Computed values

Q: What does r2SCAN ΔSCF give for an In atom (neighbours O at 2.10, 2.11, 2.12, 2.17 and 2.27 Å; nearest metal Ga at 2.85 Å; 2.8 Å from the defect) at interstitial H (charge +1; as a hydroxyl; nearest metals Zn at 2.4 Å, In at 2.6 Å, In at 2.7 Å, In at 2.8 Å and In at 3.4 Å) in amorphous indium gallium zinc oxide with an atomic ratio of In:Ga:Zn = 3:1:1 (remark: not checked against measurements; a learned potential made the glass; without the cell's charged background, about 0.2 eV higher per unit of positive charge)?
A: The ΔEB(In 3d) with respect to the pristine-film In average is 0.28 eV.

Q: What does LAK ΔSCF on r2SCAN geometries give for an In atom (with a share of the trapped electrons; neighbours O at 2.15, 2.17, 2.21 and 2.27 Å; nearest metal In at 3.02 Å; 1.74 Å from the defect) at an O vacancy holding one H (charge -1; as H on metal; the missing O was bonded to 4 In; nearest metals In at 1.7 Å, In at 2.3 Å, In at 2.4 Å, In at 2.7 Å and In at 3.2 Å) in amorphous In-Ga oxide (In:Ga = 3:1) (remark: not checked against measurements; a learned potential made the glass; it may ionize in a larger cell; metals trap two of the electrons, and in HSE06 such forms are almost never as stable as charge +1; without the cell's charged background, about 0.2 eV higher per unit of positive charge)?
A: The ΔEB(In 3d) with respect to the pristine-film In average is -0.61 eV.

Task: estimate the r2SCAN ΔSCF result for an In atom (neighbours O at 2.11, 2.13, 2.15, 2.19, 2.20 and 2.20 Å; nearest metal In at 3.18 Å; 2.55 Å from the defect) at interstitial H (charge +1; as a hydroxyl; nearest metals In at 2.5 Å, In at 2.6 Å, In at 2.6 Å, In at 3.0 Å and In at 3.4 Å) in a-In2O3 (remark: not checked against measurements; a learned potential made the glass; without the cell's charged background, about 0.2 eV higher per unit of positive charge).
Answer: ΔEB(In 3d) with respect to the pristine-film In average 0.21 eV

Q: What does r2SCAN ΔSCF give for an In atom (with a share of the trapped electrons; neighbours O at 2.14, 2.20 and 2.21 Å; nearest metal Zn at 2.57 Å; 1.72 Å from the defect) at an O vacancy holding one H (charge -1; as H on metal; the missing O was bonded to 1 In, 1 Ga and 2 Zn; nearest metals In at 1.7 Å, Zn at 2.1 Å, Zn at 2.2 Å, Ga at 2.6 Å and Ga at 3.5 Å) in amorphous In-Ga-Zn oxide (In:Ga:Zn = 1:1:2) (remark: not checked against measurements; a learned potential made the glass; metals trap two of the electrons, and in HSE06 such forms are almost never as stable as charge +1; without the cell's charged background, about 0.2 eV higher per unit of positive charge)?
A: The ΔEB(In 3d) with respect to the pristine-film In average is -0.15 eV.

Task: estimate the LAK ΔSCF on r2SCAN geometries result for an In atom (with a share of the trapped electrons; neighbours O at 2.09, 2.11, 2.25 and 2.33 Å; nearest metal Ga at 2.63 Å; 2.56 Å from the defect) at interstitial H (charge -1; as a hydroxyl; nearest metals Ga at 2.4 Å, In at 2.6 Å, Ga at 2.6 Å, Ga at 2.9 Å and In at 3.2 Å) in a-InGaO (In:Ga = 1:5) (remark: not checked against measurements; a learned potential made the glass; metals trap two of the electrons, and in HSE06 such forms are almost never as stable as charge +1; includes a lasting rearrangement of the glass; without the cell's charged background, about 0.2 eV higher per unit of positive charge).
Answer: ΔEB(In 3d) with respect to the pristine-film In average -0.48 eV

Task: estimate the r2SCAN ΔSCF result for an In atom (with a share of the trapped electrons; neighbours O at 2.15, 2.16, 2.21, 2.34 and 2.35 Å; nearest metal In at 2.86 Å; 2.86 Å from the defect) at interstitial H (charge -1; as a hydroxyl; nearest metals Zn at 2.2 Å, Zn at 2.2 Å, Zn at 2.6 Å, In at 2.7 Å and In at 2.9 Å) in a-InZnO (In:Zn = 1:2) (remark: not checked against measurements; a learned potential made the glass; it may ionize in a larger cell; metals trap two of the electrons, and in HSE06 such forms are almost never as stable as charge +1; without the cell's charged background, about 0.2 eV higher per unit of positive charge).
Answer: ΔEB(In 3d) with respect to the pristine-film In average -0.40 eV

Task: estimate the HSE06 ΔSCF on r2SCAN geometries result for an In atom (neighbours O at 2.09, 2.10, 2.11, 2.24 and 2.42 Å; nearest metal Ga at 3.05 Å; 3.4 Å from the defect) at interstitial H (charge +1; as a hydroxyl; nearest metals Zn at 2.4 Å, Zn at 2.4 Å, Zn at 2.7 Å, In at 2.8 Å and Ga at 2.9 Å) in low-density a-InGaZnO4 model with ρ = 5.24 g·cm⁻³ (remark: not checked against measurements; a learned potential made the glass; includes a lasting rearrangement of the glass; without the cell's charged background, about 0.2 eV higher per unit of positive charge).
Answer: ΔEB(In 3d) with respect to the pristine-film In average 0.37 eV

Task: estimate the r2SCAN ΔSCF result for an In atom (with a share of the trapped electrons; neighbours O at 2.14, 2.17, 2.20, 2.27 and 2.49 Å; nearest metal Ga at 2.68 Å; 2.75 Å from the defect) at interstitial H (charge -1; as a hydroxyl; nearest metals Ga at 2.5 Å, In at 2.7 Å, In at 2.8 Å, In at 3.2 Å and Ga at 3.2 Å) in amorphous indium gallium zinc oxide with an atomic ratio of In:Ga:Zn = 1:4:1 (remark: not checked against measurements; a learned potential made the glass; metals trap two of the electrons, and in HSE06 such forms are almost never as stable as charge +1; without the cell's charged background, about 0.2 eV higher per unit of positive charge).
Answer: ΔEB(In 3d) with respect to the pristine-film In average -0.67 eV

Q: What does r2SCAN ΔSCF give for an In atom (neighbours O at 2.08, 2.09 and 2.16 Å; H at 1.73 Å; nearest metal In at 3.35 Å; 1.73 Å from the defect) at an O vacancy holding one H (charge +1; as H on metal; the missing O was bonded to 4 In; nearest metals In at 2.0 Å, In at 2.5 Å, In at 2.6 Å, In at 3.4 Å and In at 4.2 Å) in amorphous indium gallium zinc oxide with an atomic ratio of In:Ga:Zn = 10:1:1 (remark: not checked against measurements; a learned potential made the glass; without the cell's charged background, about 0.2 eV higher per unit of positive charge)?
A: The ΔEB(In 3d) with respect to the pristine-film In average is 0.43 eV.

Q: What does LAK ΔSCF on r2SCAN geometries give for an In atom (with a share of the trapped electrons; neighbours O at 2.10, 2.12, 2.17 and 2.63 Å; nearest metal In at 2.95 Å; 3.96 Å from the defect) at interstitial H (charge -1; as a hydroxyl; nearest metals In at 2.5 Å, In at 2.7 Å, In at 2.8 Å, In at 3.2 Å and In at 3.3 Å) in amorphous In-Ga-Zn oxide (In:Ga:Zn = 4:1:1) (remark: not checked against measurements; a learned potential made the glass; metals trap two of the electrons, and in HSE06 such forms are almost never as stable as charge +1; includes a lasting rearrangement of the glass; without the cell's charged background, about 0.2 eV higher per unit of positive charge)?
A: The ΔEB(In 3d) with respect to the pristine-film In average is -0.37 eV.

Q: What does r2SCAN ΔSCF give for an In atom (with a share of the trapped electrons; neighbours O at 2.12, 2.16, 2.24 and 2.26 Å; nearest metal In at 2.92 Å; 2.81 Å from the defect) at interstitial H (charge -1; as a hydroxyl; nearest metals Zn at 2.5 Å, Zn at 2.6 Å, Zn at 2.6 Å, In at 2.7 Å and In at 2.8 Å) in a-InZnO (In:Zn = 2:1) (remark: not checked against measurements; a learned potential made the glass; it may ionize in a larger cell; metals trap two of the electrons, and in HSE06 such forms are almost never as stable as charge +1; without the cell's charged background, about 0.2 eV higher per unit of positive charge)?
A: The ΔEB(In 3d) with respect to the pristine-film In average is -0.26 eV.

Task: estimate the LAK ΔSCF on r2SCAN geometries result for an In atom (neighbours O at 2.09, 2.12, 2.17 and 2.19 Å; H at 1.80 Å; nearest metal In at 3.29 Å; 1.8 Å from the defect) at an O vacancy holding one H (charge -1; as H on metal; the missing O was bonded to 3 In and 1 Zn; nearest metals In at 2.0 Å, Zn at 2.4 Å, In at 2.4 Å, In at 2.5 Å and Zn at 2.9 Å) in amorphous indium gallium zinc oxide with an atomic ratio of In:Ga:Zn = 2:1:3 (remark: not checked against measurements; a learned potential made the glass; metals trap two of the electrons, and in HSE06 such forms are almost never as stable as charge +1; includes a lasting rearrangement of the glass; without the cell's charged background, about 0.2 eV higher per unit of positive charge).
Answer: ΔEB(In 3d) with respect to the pristine-film In average 0.39 eV

Q: What does r2SCAN ΔSCF give for an In atom (with a share of the trapped electrons; neighbours O at 2.14, 2.23, 2.25 and 2.30 Å; nearest metal Ga at 2.77 Å; 2.23 Å from the defect) at an O vacancy holding one H (charge -1; as H on metal; the missing O was bonded to 3 Ga; nearest metals Ga at 1.6 Å, In at 2.2 Å, Ga at 2.3 Å, Ga at 2.9 Å and Ga at 3.4 Å) in a-InGaO (In:Ga = 1:2) (remark: not checked against measurements; a learned potential made the glass; metals trap two of the electrons, and in HSE06 such forms are almost never as stable as charge +1; without the cell's charged background, about 0.2 eV higher per unit of positive charge)?
A: The ΔEB(In 3d) with respect to the pristine-film In average is -0.50 eV.

Q: What does HSE06 ΔSCF give for an In atom (bonded to 5 O at 2.05 to 2.32 Å and 1 H at 2.13 Å; bonded to the added H; 3.3 Å into the amorphous In3GaZn2O8 from the interface) at an O vacancy with added 2 H (charge +2; 1.3 Å into the amorphous In3GaZn2O8 from the interface) in a stack of a-HfO2/a-In3GaZn2O8 stack (remark: atoms' shifts narrowly missed their lab check; one small model of the interface)?
A: The EB − ⟨EB⟩ for In 3d (average taken inside the amorphous In3GaZn2O8 without the defect) is 0.54 eV.

Task: estimate the HSE06 ΔSCF on r2SCAN geometries result for an In atom (with a share of the trapped electrons; neighbours O at 2.14, 2.21, 2.25, 2.35 and 2.48 Å; nearest metal In at 2.84 Å; 2.5 Å from the defect) at interstitial H (charge -1; as a hydroxyl; nearest metals In at 2.5 Å, In at 2.5 Å, Zn at 2.5 Å, In at 2.6 Å and In at 2.7 Å) in amorphous indium gallium zinc oxide with an atomic ratio of In:Ga:Zn = 5:1:3 (remark: not checked against measurements; a learned potential made the glass; it may ionize in a larger cell; metals trap two of the electrons, and in HSE06 such forms are almost never as stable as charge +1; includes a lasting rearrangement of the glass; without the cell's charged background, about 0.2 eV higher per unit of positive charge).
Answer: ΔEB(In 3d) with respect to the pristine-film In average -0.80 eV

Q: What does LAK ΔSCF on r2SCAN geometries give for an In atom (with a share of the trapped electrons; neighbours O at 2.13, 2.17, 2.24 and 2.40 Å; nearest metal Ga at 2.99 Å; 4.08 Å from the defect) at interstitial H (charge -1; as a hydroxyl; nearest metals In at 2.4 Å, In at 2.5 Å, In at 2.5 Å, In at 2.9 Å and Ga at 3.2 Å) in amorphous In-Ga oxide (In:Ga = 2:1) (remark: not checked against measurements; a learned potential made the glass; it may ionize in a larger cell; metals trap two of the electrons, and in HSE06 such forms are almost never as stable as charge +1; includes a lasting rearrangement of the glass; without the cell's charged background, about 0.2 eV higher per unit of positive charge)?
A: The ΔEB(In 3d) with respect to the pristine-film In average is -0.89 eV.